DFT results

* InSiAs (space group Imm2, no. 44): r2SCAN+rVV10 bulk modulus 68 GPa
* Y16BiMo15O48 (space group P-1): r2SCAN+U bulk modulus 181 GPa
* C15 CaPd2 (space group Fd-3m): DFT-r2SCAN bulk modulus 105 GPa
* Ga$_{8}$Sb$_{7}$N (space group F$\bar{4}$3m, no. 216): r2SCAN+rVV10 bulk modulus 59 GPa
* Ca$_{4}$Zr$_{4}$Ge$_{7}$O$_{24}$(CO$_{4}$) (space group P1, no. 1): DFT-r2SCAN bulk modulus 135 GPa
* Ta$_{5}$W$_{5}$Mo$_{2}$ (space group C2/m, no. 12): DFT-r2SCAN bulk modulus 260 GPa
* Sr$_{3}$Ge$_{2}$Se$_{7}$ (space group P2$_{1}$/c, no. 14): r2SCAN+rVV10 bulk modulus 35 GPa
* ErGaF$_{6}$ (space group Fm$\bar{3}$m, no. 225): r2SCAN+rVV10 bulk modulus 106 GPa
* OsZn$_{15}$Sn$_{16}$As$_{24}$N$_{8}$ (space group P1, no. 1): DFT-r2SCAN bulk modulus 74 GPa
* PbLaO (space group P4/nmm, no. 129): DFT-r2SCAN bulk modulus 62 GPa
* Ta$_{2}$Ga (space group P4$_{2}$/mnm, no. 136): DFT-r2SCAN bulk modulus 191 GPa
* B19 MoRh (space group Pmma): DFT-r2SCAN bulk modulus 287 GPa
* Ag$_{2}$ZnSiSeS$_{3}$ (space group Cm, no. 8): DFT-r2SCAN bulk modulus 65 GPa
* NbNi$_{9}$Sn$_{2}$ (space group P4/mmm, no. 123): DFT-r2SCAN bulk modulus 198 GPa
* Fe$_{8}$Co$_{2}$Ga (space group C2/m, no. 12): DFT-r2SCAN bulk modulus 175 GPa
* CaPtGa2 (space group Cmcm): DFT-r2SCAN bulk modulus 69 GPa
* Sc4In3Ga (space group P4/mmm): DFT-r2SCAN bulk modulus 74 GPa
* Pb$_{3}$Te$_{2}$Br$_{2}$ (space group C2/m, no. 12): r2SCAN+rVV10 bulk modulus 15 GPa
* Y$_{2}$Ir$_{3}$Al$_{5}$ (space group Ibam, no. 72): DFT-r2SCAN bulk modulus 140 GPa
* In$_{8}$TcAs$_{7}$S$_{32}$ (space group I$\bar{4}$, no. 82): DFT-r2SCAN bulk modulus 18 GPa
* Sb$_{4}$As$_{2}$Se$_{3}$ (space group C2/m, no. 12): r2SCAN+rVV10 bulk modulus 33 GPa
* Lu$_{17}$Al$_{6}$OsO$_{36}$ (space group P1, no. 1): DFT-r2SCAN bulk modulus 178 GPa
* LaMnAl$_{11}$ (space group C2/m, no. 12): DFT-r2SCAN bulk modulus 83 GPa
* HgInGaS4 (space group I-4): DFT-r2SCAN bulk modulus 37 GPa